Calculated properties

r2SCAN on r2SCAN+rVV10 geometries gives a C atom (in a molecule with no bond to the surface; bonded to H and 2 O) of intact adsorbed HCOOH on α-cristobalite SiO<sub>2</sub>(101) surface with 4.9 single silanol groups per nm² (surface coverage 0.61 nm⁻²) (remark: less sure, as electrons probably drifted into a level that the hole pulls down) a Bader atomic charge q(C) in the core-hole final state, hole charge counted of 0.53 e and a number of electrons gained by the adsorbate on core-hole formation from Bader analysis, which overestimates the charge transfer of 0.13.